Calculated properties

HfF₄ (-111) surface, top Hf atom (originally bonded to 6 F) carrying 3 Cl (the surface has 3 F fewer), A = 1.78 nm² per surface cell / r²SCAN+rVV10 (remark: a state may be metastable) / Bader charge of the Hf atom 2.65 e / total Bader charge of the ligands -1.81 e / outward displacement of the Hf atom 0.08 Å / length of the Hf atom's shortest bond to the surface 2.04 Å / number of the Hf atom's remaining bonds to the surface 3